{"formula": "α-quartz GeO2", "case": "F–Si defect pair (FO–SiGe), charge 0, spin 1/2, about C1 symmetry, nucleus: O with 2 Ge at 1.74 to 1.75 Å, 3.37 Å from the atom with the most spin", "xc": "HSE06", "remark": "this charge is never the stable one", "PAW-sphere p spin population of the atom [electrons]": 0.002}
{"formula": "wurtzite GaN", "sg": "P63mc", "case": "Li on Ga's site next to Si on Ga's site, charge +1, spin 1, about C1 symmetry, nucleus: N with 3 Ga at 1.94 to 1.95 Å and 1 Li at 2.31 Å, with the most spin, mean of 2 alike", "xc": "HSE06", "PAW-sphere p spin population of the atom [electrons]": 0.504}
{"formula": "baddeleyite (ZrO2)", "case": "Ge–Y defect pair (GeZr–YZr), charge 0, spin 1/2, about C1 symmetry, nucleus: O with 3 Zr at 2.06 to 2.15 Å, 2.76 Å from the atom with the most spin", "xc": "HSE06", "remark": "a lower, rearranged state exists", "PAW-sphere p spin population of the atom [electrons]": 0.014}
{"formula": "cubic Y2O3", "sg": "Ia-3", "case": "Ge–Si defect pair (GeY–SiY), charge +1, spin 1/2, on the Y site with 6 O at a mean 2.28 Å and the Y site with 6 O at a mean 2.28 Å, about C1 symmetry, nucleus: O with 1 Ge at 1.89 Å and 3 Y at 2.37 to 2.47 Å, 1.89 Å from the atom with the most spin", "xc": "HSE06", "remark": "this charge is never the stable one", "PAW-sphere p spin population of the atom [electrons]": 0.083}
{"formula": "monoclinic HfO2", "sg": "P2_1/c", "case": "S–Sr defect pair (SO–SrHf), charge +1, spin 1/2, on the O site with 3 Hf at a mean 2.08 Å, about C1 symmetry, nucleus: O with 1 S at 1.66 Å, 2 Hf at 2.19 to 2.25 Å and 1 Sr at 2.46 Å, 1.66 Å from the atom with the most spin", "xc": "HSE06", "remark": "this charge is never the stable one", "PAW-sphere p spin population of the atom [electrons]": 0.109}
{"formula": "AlN", "case": "B–N defect pair (B_{Al}–N_{i}), charge +1, spin 1, about Cs symmetry, nucleus: N with 4 Al at 1.84 to 1.87 Å, 2.64 Å from the atom with the most spin", "xc": "HSE06", "remark": "the ground state is unsure", "PAW-sphere p spin population of the atom [electrons]": 0.030}
{"formula": "cubic diamond (C)", "case": "N–N defect pair (NC–NC), charge +1, spin 1/2, about D3d symmetry, nucleus: N with 3 C at 1.48 Å, part of the defect and with the most spin, mean of 2 alike", "xc": "HSE06", "PAW-sphere p spin population of the atom [electrons]": 0.328}
{"formula": "monoclinic Ga2O3", "case": "K at the Ga position (KGa), charge +2, spin 2, on the Ga site with 4 O at a mean 1.84 Å, about C1 symmetry, nucleus: O with 3 Ga at 1.86 to 2.01 Å, 5.29 Å from the atom with the most spin", "xc": "HSE06", "remark": "a lower, rearranged state exists; the ground state is unsure", "PAW-sphere p spin population of the atom [electrons]": 0.312}
{"formula": "hexagonal BN", "case": "Al–N defect pair (AlB–NB), at the measured lattice, charge +1, spin 1/2, about C1 symmetry, nucleus: N with 1 N at 1.40 Å and 2 B at 1.47 to 1.52 Å, 1.4 Å from the atom with the most spin", "xc": "HSE06", "PAW-sphere p spin population of the atom [electrons]": 0.049}
{"formula": "hafnon (HfSiO4)", "case": "N–Y defect pair (NO–YHf), charge 0, spin 1, about Cs symmetry, nucleus: N with 1 Si at 1.77 Å, 1 Hf at 2.23 Å and 1 Y at 2.68 Å, part of the defect and with the most spin", "xc": "HSE06", "PAW-sphere p spin population of the atom [electrons]": 1.106}
{"formula": "α-Al2O3", "case": "Ga–Ga defect pair (GaAl–GaAl), charge -1, spin 1/2, about C1 symmetry, nucleus: O with 2 Al at 1.80 to 1.89 Å and 1 Ga at 1.86 Å, 2.29 Å from the atom with the most spin", "xc": "HSE06", "remark": "this charge is never the stable one", "PAW-sphere p spin population of the atom [electrons]": 0.027}
{"formula": "wurtzite ZnO", "sg": "P63mc", "case": "Ag on Zn's site next to Si on Zn's site, charge +2, spin 1/2, about C1 symmetry, nucleus: O with 3 Zn at 1.95 to 2.00 Å and 1 Ag at 2.13 Å, 2.13 Å from the atom with the most spin", "xc": "HSE06", "PAW-sphere p spin population of the atom [electrons]": 0.214}
{"formula": "α-quartz SiO2", "case": "C–K defect pair (C_{O}–K_{i}), charge 0, spin 1/2, about C1 symmetry, nucleus: O with 2 Si at 1.61 to 1.62 Å, 2.79 Å from the atom with the most spin", "xc": "HSE06", "PAW-sphere p spin population of the atom [electrons]": 0.018}